| Crystal | Space group | System | Method | Result |
|---|---|---|---|---|
| Pd23Ba12B | P3m1, #156 | - | r2SCAN | E_f -0.59 eV per atom |
| Ru2CoTi2Si | P-3m1, #164 | - | r2SCAN | average vacancy-set energy 1.82 eV |
| Li2TeF6 | P-31m, #162 | - | HSE06 | calculated min. direct gap 5.57 eV |
| scandium sesquitelluride (Sc2Te3) | R-3m, #166 | - | HSE06 | calculated min. direct gap 1.96 eV; calculated E_g^SOC 0.89 eV |
| Nb2CuNa3Sb2O12 | P-1, #2 | - | r2SCAN | modulus of rigidity 31 GPa; Young's modulus 81 GPa |
| CoCu4Ge | P21/m | - | r2SCAN | V/N 11.8 Å^3/atom |
| Al2VGe | I4/mmm, #139 | - | r2SCAN | net spin moment 0.00 μ_B/atom |
| InScAu2O4 | R-3m, #166 | - | HSE06 | calculated min. direct gap 2.95 eV; calculated E_g^SOC 1.28 eV |
| AuPd6Tc | C2/m, #12 | (001) slab | RPBE | energy of hydrogen adsorption with the revised Perdew–Burke–Ernzerhof (RPBE) functional -0.35 eV; adsorption energy of OH calculated with the RPBE functional 0.57 eV; RPBE adsorption energy difference ΔE_H − ΔE_OH -0.92 eV |
| BeK2S2 | Ibam, #72 | - | derived from HSE06, and from the study of self-trapping (r2SCAN, with the carrier's self-interaction removed), with any spin-orbit correction | calculated energy gap, corrected for any spin-orbit coupling, minus the depth of the self-trapped hole (STH) state measured from the VBM 2.94 eV |
| Ge2Nb3Te5 | Pm-3m, #221 | - | r2SCAN | ρ 7.66 g/cc; energy relative to competing phases 217 meV atom⁻¹; crystal binding energy relative to isolated atoms 4.15 eV per atom; total density of states (TDOS) at E_F 0.37 per eV per atom |
| Pb3Ca2O8 | C2/m, #12 | - | r2SCAN | E_f -1.71 eV per atom |
| Ta3HfCs2O9F3 | P-43m, #215 | - | r2SCAN | bulk modulus K 101 GPa |
| Ge34Sb5 | P-1 | - | r2SCAN+rVV10 | V/N 24.0 Å^3/atom |
| TaTi2B4 | Imm2, #44 | (107) slab | r2SCAN | surface formation energy 3.40 J/m² |
| nickel(II) chromate (NiCrO4) | Cmcm, #63 | (011) slab | r2SCAN | IP 7.35 eV |